DFT results

| Crystal | Theory | Remark | Segregation energy from the Mo lattice interior, most stable bulk site as reference (negative = stable segregation) [eV] |
|---|---|---|---|
| grain boundary diffusion of Cl in bcc Mo along the Σ3(112)[1-10] symmetric tilt boundary | PBEsol | the same calculation in r2SCAN missed its lab check | -0.50 |